Simulation summary

ScNiAl2, (001) thin film, thickness ≈ 13 Å by GGA-PBEsol => cell parameter a 3.974 Å, b 9.447 Å, average nearest-neighbour interatomic distance 2.463 Å, vertical height h between the lowest and highest atoms 12.41 Å